First-principles data

* bare CoSi2(111), ending in a Si-Co-Si trilayer, surface Co atom (bonded to H and 7 Si; 0.6 Å below the adsorbate-free surface's top heavy atom) beside reacted SiH(NMe2)3 (split into C6H18N3Si (on Co and Si) and H (on Co)), coverage 0.91 per nm²: r²SCAN ΔSCF on r²SCAN+rVV10 geometries (remark: its lab check passed, but had no case like this; other products may be lower) Co 2p3/2 binding energy shift relative to the substrate peak 0.00 eV, initial-state contribution to the substrate-referenced cobalt 2p3/2 binding-energy shift 0.07 eV, final-state term of ΔE_B(Co 2p3/2) relative to the substrate peak -0.07 eV
* bare Co(0001) surface, surface Co atom (bonded to 9 Co, and to O and C of the adsorbate; 0.1 Å above the adsorbate-free surface's top heavy atom; one of 2 alike) beside reacted W(CO)6 (split into C5O5W (on Co) and CO (on Co)), adsorption density 1.19 nm⁻²: PBEsol ΔSCF on r²SCAN+rVV10 geometries (remark: its lab check passed, but had no case like this; other products may be lower; about the mean of a spin-split line) Co 2p3/2 binding energy shift relative to the substrate peak -0.20 eV